When a Ga atom (bonded to 5 O; 3.56 Å from the defect) at an O vacancy (charge +2; the missing O was bonded to 3 Ga; nearest metals Ga at 1.7 Å, Ga at 2.1 Å, Ga at 2.8 Å, Ga at 3.1 Å and Ga at 3.6 Å) in amorphous Ga2O3 is calculated with HSE06 on r²SCAN geometries (remark: such values missed their lab check; a learned potential made the glass; includes a lasting rearrangement of the glass), the gallium-71 quadrupolar coupling C_Q is -22.1 MHz.
When a Ga atom (bonded to 5 O at 1.88 to 2.03 Å) in amorphous In-Ga mixed oxide with a molar In-to-Ga ratio of 1:5 (defect-free, quenched sample 3) is calculated with HSE06 on r²SCAN geometries (remark: such values missed their lab check; a learned potential made the glass), the gallium-71 quadrupolar coupling C_Q is 10.3 MHz.
We ran HSE06 on r²SCAN geometries on a Ga atom (bonded to 4 O at 1.78 to 1.90 Å) (the higher in coupling of 2 such) in amorphous Ga-Zn oxide (Ga:Zn = 2:1) (defect-free, quenched sample 7) (remark: such values missed their lab check; a learned potential made the glass; the sign means little, as η is near 1) and found that its gallium-71 quadrupolar coupling C_Q is 31.8 MHz.
We ran LAK on r²SCAN geometries on a Ga atom (bonded to 4 O; 3.43 Å from the defect) at an O vacancy (charge 0; the missing O was bonded to 3 In and 1 Ga; nearest metals In at 1.7 Å, In at 2.0 Å, In at 2.4 Å, Ga at 2.4 Å and Ga at 3.4 Å) in amorphous In-Ga mixed oxide with a molar In-to-Ga ratio of 1:1 (remark: such values missed their lab check; a learned potential made the glass) and found that its gallium-71 quadrupolar coupling C_Q is 17.5 MHz.
We ran r²SCAN on a Ga atom (bonded to 5 O; 3.27 Å from the defect) at an O vacancy holding one H (charge -1; as H on metal; the missing O was bonded to 2 In, 1 Ga and 1 Zn; nearest metals Zn at 1.9 Å, In at 2.3 Å, In at 2.3 Å, Ga at 2.5 Å and In at 3.4 Å) in amorphous In-Ga-Zn oxide (In:Ga:Zn = 1:2:1) (remark: such values missed their lab check; a learned potential made the glass; it may ionize in a larger cell; metals trap two of the electrons, and in HSE06 such forms are almost never as stable as charge +1) and found that its gallium-71 quadrupolar coupling C_Q is 14.9 MHz and its asymmetry parameter of the nuclear quadrupole interaction is 0.63.
We ran r²SCAN on a Ga atom (bonded to 4 O at 1.83 to 1.90 Å) in amorphous InGaZnO_x (In/Ga/Zn molar ratio 3/2/1) (defect-free, quenched sample 4) (remark: such values missed their lab check; a learned potential made the glass) and found that its gallium-71 quadrupolar coupling C_Q is 16.2 MHz and its asymmetry parameter of the nuclear quadrupole interaction is 0.48.
When a Ga atom (bonded to 5 O at 1.85 to 2.11 Å) in amorphous In-Ga-Zn oxide (In:Ga:Zn = 1:4:1) (defect-free, quenched sample 5) is calculated with r²SCAN (remark: such values missed their lab check; a learned potential made the glass), the gallium-71 quadrupolar coupling C_Q is 13.7 MHz and the asymmetry parameter of the nuclear quadrupole interaction is 0.86.
We ran r²SCAN on a Ga atom (bonded to 4 O at 1.82 to 1.86 Å) (the 3rd highest in coupling of 3 such) in amorphous InGaZnO_x (In/Ga/Zn molar ratio 1/3/2) (defect-free, quenched sample 8) (remark: such values missed their lab check; a learned potential made the glass) and found that its gallium-71 quadrupolar coupling C_Q is -8.9 MHz and its asymmetry parameter of the nuclear quadrupole interaction is 0.30.
We ran r²SCAN on a Ga atom (bonded to 4 O; 3.23 Å from the defect) at an O vacancy holding one H (charge +1; as H on metal; the missing O was bonded to 2 In and 2 Ga; nearest metals Ga at 1.9 Å, In at 2.1 Å, In at 2.3 Å, Ga at 2.5 Å and Ga at 3.7 Å) in amorphous In-Ga mixed oxide with a molar In-to-Ga ratio of 1:2 (remark: such values missed their lab check; a learned potential made the glass; the structure isn't a minimum in HSE06) and found that its gallium-71 quadrupolar coupling C_Q is 13.2 MHz and its asymmetry parameter of the nuclear quadrupole interaction is 0.69.
We ran HSE06 on r²SCAN geometries on a Ga atom (bonded to 4 O; 2.53 Å from the defect) at interstitial H (charge -1; as H on metal; nearest metals Ga at 1.5 Å, Ga at 2.5 Å, Ga at 2.7 Å, In at 2.9 Å and In at 3.2 Å) in amorphous InGaZnO_x (In/Ga/Zn molar ratio 2/3/1) (remark: such values missed their lab check; a learned potential made the glass; usually not the lowest form at this charge) and found that its gallium-71 quadrupolar coupling C_Q is -23.5 MHz.
When a Ga atom (bonded to 5 O; to 4 O without the defect; 3.58 Å from the defect) at an O vacancy (charge +2; the missing O was bonded to 3 Ga; nearest metals Ga at 2.0 Å, Ga at 2.1 Å, Ga at 2.7 Å, Ga at 2.9 Å and Ga at 3.3 Å) in amorphous Ga-Zn oxide (Ga:Zn = 5:1) is calculated with HSE06 on r²SCAN geometries (remark: such values missed their lab check; a learned potential made the glass; includes a lasting rearrangement of the glass), the gallium-71 quadrupolar coupling C_Q is -13.4 MHz.
We ran LAK on r²SCAN geometries on a Ga atom (bonded to 5 O; 3.77 Å from the defect) at an O vacancy with one H 2.8 Å away (charge -1; as H on metal; the missing O was bonded to 3 In; the metals nearest to the vacant site are In at 1.6 Å, In at 1.8 Å, In at 2.3 Å, In at 3.2 Å and Ga at 3.6 Å) in amorphous InGaZnO_x (In/Ga/Zn molar ratio 3/1/1) (remark: such values missed their lab check; a learned potential made the glass; it may ionize in a larger cell; metals trap two of the electrons, and in HSE06 such forms are almost never as stable as charge +1) and found that its gallium-71 quadrupolar coupling C_Q is -25.2 MHz.
When a Ga atom (bonded to 4 O; 3.67 Å from the defect) at interstitial H (charge -1; as H on metal; nearest metals Ga at 1.7 Å, In at 2.0 Å, Ga at 2.6 Å, In at 3.6 Å and Ga at 3.7 Å) in amorphous In-Ga mixed oxide with a molar In-to-Ga ratio of 3:1 is calculated with LAK on r²SCAN geometries (remark: such values missed their lab check; a learned potential made the glass; usually not the lowest form at this charge), the gallium-71 quadrupolar coupling C_Q is -20.4 MHz.
We ran r²SCAN on a Ga atom (bonded to 4 O; to 5 O without the defect; 3.84 Å from the defect) at an O vacancy (charge +2; the missing O was bonded to 3 In and 1 Zn; nearest metals In at 2.1 Å, In at 2.4 Å, In at 2.7 Å, Zn at 2.8 Å and Zn at 3.4 Å) in amorphous In-Ga-Zn oxide (In:Ga:Zn = 2:1:3) (remark: such values missed their lab check; a learned potential made the glass; includes a lasting rearrangement of the glass) and found that its gallium-71 quadrupolar coupling C_Q is 23.6 MHz and its asymmetry parameter of the nuclear quadrupole interaction is 0.42.
We ran r²SCAN on a Ga atom (bonded to 4 O; 3.19 Å from the defect) at an O vacancy (charge +2; the missing O was bonded to 1 In, 1 Ga and 2 Zn; nearest metals Zn at 1.9 Å, Ga at 2.0 Å, Zn at 2.4 Å, In at 2.5 Å and Ga at 3.2 Å) in amorphous InGaZnO4 (remark: such values missed their lab check; a learned potential made the glass) and found that its gallium-71 quadrupolar coupling C_Q is 10.4 MHz and its asymmetry parameter of the nuclear quadrupole interaction is 0.84.
When a Ga atom (bonded to 4 O at 1.82 to 1.88 Å) in amorphous Ga-Zn oxide (Ga:Zn = 1:5) (defect-free, quenched sample 5) is calculated with HSE06 on r²SCAN geometries (remark: such values missed their lab check; a learned potential made the glass), the gallium-71 quadrupolar coupling C_Q is 11.6 MHz.
We ran LAK on r²SCAN geometries on a Ga atom (bonded to 4 O; 3.19 Å from the defect) at an O vacancy holding one H (charge +1; as H on metal; the missing O was bonded to 1 In and 2 Ga; nearest metals In at 1.6 Å, Ga at 1.9 Å, Ga at 3.2 Å, In at 3.2 Å and Ga at 3.3 Å) in amorphous In-Ga mixed oxide with a molar In-to-Ga ratio of 2:1 (remark: such values missed their lab check; a learned potential made the glass; includes a lasting rearrangement of the glass) and found that its gallium-71 quadrupolar coupling C_Q is -21.0 MHz.
We ran r²SCAN on a Ga atom (bonded to 4 O; 2.66 Å from the defect) at an O vacancy (charge 0; the missing O was bonded to 2 Ga and 2 Zn; nearest metals Ga at 1.5 Å, Zn at 1.6 Å, Zn at 2.3 Å, Ga at 2.7 Å and Ga at 3.5 Å) in amorphous In-Ga-Zn oxide (In:Ga:Zn = 1:3:6) (remark: such values missed their lab check; a learned potential made the glass) and found that its gallium-71 quadrupolar coupling C_Q is -32.8 MHz and its asymmetry parameter of the nuclear quadrupole interaction is 0.72.
We ran r²SCAN on a Ga atom (bonded to 5 O; 3.44 Å from the defect) at interstitial H (charge -1; as H on metal; nearest metals In at 1.8 Å, In at 2.1 Å, In at 2.8 Å, Ga at 3.1 Å and In at 3.2 Å) in amorphous InGaZnO_x (In/Ga/Zn molar ratio 2/1/1) (remark: such values missed their lab check; a learned potential made the glass; usually not the lowest form at this charge) and found that its gallium-71 quadrupolar coupling C_Q is -12.3 MHz and its asymmetry parameter of the nuclear quadrupole interaction is 0.78.